DFT results

compound; case; method; remark; result
reaction CN* → C* + N* on Al/Cu-terminated η2-CuAl(001) (axes b < c < a); -; r2SCAN+rVV10//rev-vdW-DF2; not checked against measurements; reaction energy (each species adsorbed separately) 0.98 eV
bare amorphous Al2O3; "etch step *AlBr + HBr(g) → *AlBr-Br + H (on 1 Br) (HBr splitting its H-Br bond; once the site has reacted with 1 HBr), at a site with one Al that starts bonded to O at 1.71, O at 1.79, O at 1.82 and Br at 2.27 Å, 1.11 nm² cell"; r2SCAN+rVV10; "not checked against measurements; one patch of a glass that a learned potential made; other bonds change too; the product isn't quite the equation's"; reaction energy (from the separated reactants to the product) -0.43 eV
reaction Hf(cyclo[CCHCHCHCH])CpCl2* → HfCpCl2* + cyclo[CCHCHCHCH]* on Si-terminated HfSi(210) (axes b < c < a); -; RPBE//rev-vdW-DF2; "this method puts whole depositions too far uphill; an adsorbate's ring lies on the surface, and has nearly left its metal"; reaction energy (each species adsorbed separately) -0.77 eV
the reaction HCN* → CN* + H* on Al/Cu-terminated θ-CuAl2(101); -; RPBE//rev-vdW-DF2; not checked against measurements; reaction energy (each species adsorbed separately) 0.06 eV
amorphous SiO2 surface with a coverage of 4.1 OH/nm²; "etch step (*O)2SiF2 + H(g) → (*O)SiHF2 + *O• (H• breaking the Si-O back bond, from the Si side; once the site has reacted with 1 HF), Si–F = 1.57/1.58 Å and Si–O = 1.60/1.61 Å for one Si of the site before scission of its 1.61 Å bond, 1.45 nm² supercell"; r2SCAN+rVV10; "not checked against measurements; its electronic state is in doubt; one patch of a glass that a learned potential made; one site of one small amorphous model; other bonds change too; the surface is metastable, as it has a lower form"; reaction energy (from the separated reactants to the product) 2.00 eV
the reaction CHCHCHCHCHC* → CHCCHCHCHC* + H* on Al/Ru-terminated RuAl(110); -; r2SCAN+rVV10//rev-vdW-DF2; "not checked against measurements; the slab's lower magnetic state isn't used"; reaction energy (each species adsorbed separately) -0.60 eV
Co(tmeda)Cl2* + Al* -> Co(tmeda)Cl* + AlCl* on the (0001) surface of cobalt; tmeda: tetramethylethylenediamine; r2SCAN+rVV10//rev-vdW-DF2; "this method puts whole depositions too far uphill; a bond is so stretched that an adsorbate may be little more than its pieces; a pose with a barely broken bond is lower"; reaction energy (each species adsorbed separately) -0.42 eV
ScF3(100) at its fivefold site; "ligand transfer F* + AlCl(CH3)2 → Cl* + AlF(CH3)2, which hands Cl to a top Sc atom (originally bonded to 5 F; already with 1 Cl in place of as many F), 1.62 nm² cell"; rev-vdW-DF2//r2SCAN+rVV10; "not checked against measurements; other bonds change too"; reaction energy (from the most strongly bound state found to the separated products) 2.27 eV
H2 dissociation (H2* → 2 H*) on Mo(321) with 1.8 preadsorbed C6H6 per nm²; cell cross-section 1.67 nm^2; rev-vdW-DF2; "not checked against measurements; it may split as it lands"; reaction energy (each species adsorbed separately) -1.14 eV
surface reaction Si3H8* → SiH3SiH2* + SiH3* over Si-terminated tetragonal MoSi2(112) pre-covered by 6.5 Br atoms per square nanometre; cell cross-section 1.24 nm^2; r2SCAN+rVV10//rev-vdW-DF2; "not checked against measurements; the surface itself rearranges; the layer rearranges into a higher form than its reference, and a lower one may exist; the layer has a lower arrangement that the search missed"; reaction energy (each species adsorbed separately) 0.02 eV
non-crystalline LaAlO3; reaction Al-O + H2S → Al-SH + H-O of one molecule with one Al-O bond, lowest among the bonds of this kind examined; PBE0-D3(BJ) on r2SCAN+rVV10 geometries; "the same calculation in r2SCAN+rVV10 missed its lab check on reaction energies; a learned potential made the glass; the search is unsure in glasses with a metal; the attacked bond doesn't fully break; includes a lasting rearrangement of the glass"; reaction energy (from the free gas and the empty glass, negative if favourable) -0.26 eV
the reaction SiH3Cl* → SiH3* + Cl* on Ru/Si-terminated CsCl-type RuSi(110) precovered with 12.3 F per nm²; 0.97 nm² cell; optB88-vdW//rev-vdW-DF2; "not checked against measurements; the surface itself rearranges; the layer rearranges into a lower form than its reference; an adsorbed state may be short-lived; it may split as it lands; the layer has a lower arrangement that the search missed; may include a further rebuilding of the surface"; reaction energy (each species adsorbed separately) 0.76 eV